DFT results

ZnTiHfN(001) slab [Cmcm]
functional: r²SCAN
surface formation energy: 1.9 J/m^2

PtTi$_2$(111) slab [Fd$\bar{3}$m]
functional: r²SCAN
surface formation energy: 2.1 J/m^2

Nb$_3$SeS$_3$(12$\bar{3}$0) slab [P6$_3$/m]
functional: r2SCAN+rVV10
surface formation energy: 1.0 J/m^2

BiSb$_3$Se$_6$(10$\bar{1}$) slab [P2$_1$/m]
functional: r2SCAN+rVV10
surface formation energy: 0.3 J/m^2

Pb$_3$HgHo$_2$(001) slab [Amm2]
functional: r²SCAN
surface formation energy: 0.6 J/m^2

Cd$_2$Na$_{13}$(110) slab [P$\bar{1}$]
functional: r2SCAN+rVV10
surface formation energy: 0.3 J/m^2

Zn$_3$Au$_2$Y(11$\bar{2}$1) slab [P6/mmm]
functional: r²SCAN
surface formation energy: 1.2 J/m^2

AuPt$_8$Ac$_3$(0001) slab [R3m]
functional: r²SCAN
surface formation energy: 1.1 J/m^2

Sn$_3$Hf$_5$(11$\bar{2}$2) slab [P6$_3$/mcm]
functional: r²SCAN
surface formation energy: 1.6 J/m^2

Ni2In-type CaF2 [P63/mmc], (11-24) surface
functional: r2SCAN+rVV10
remark: perhaps lowered by a distortion
surface formation energy: 0.4 J/m^2
experimental value: CaF2 (Fm-3m): surface energy 0.45 J/m² (298 K)

Nb$_2$TiZnO$_8$(120) slab [P2]
functional: r2SCAN+rVV10
surface formation energy: 1.3 J/m^2

ZrHfC(110) slab [Imma]
functional: r²SCAN
surface formation energy: 1.9 J/m^2